DFT results

With DFT-HSE06, we obtain for orthorhombic Ga<sub>2</sub>SbP in Pmc2<sub>1</sub> (in the Ga<sub>2</sub>AsP lattice) a bulk modulus of 111 GPa.

With SevenNet-0 (machine-learned potential), we obtain for LiAlSe2 in I-42d a formation energy of -1.1 eV per atom.

Calculations on triclinic C<sub>5</sub>H<sub>6</sub>N<sub>2</sub>S<sub>5</sub> in P-1 with PBEsol+D3 yield a calculated band gap of 0.9 eV.

With DFT-HSE06, we obtain for rhombohedral Zn<sub>2</sub>SeTe in R3m (R3m ordered phase, 50% dissimilar pairs) a volume of 26 Å³ per atom.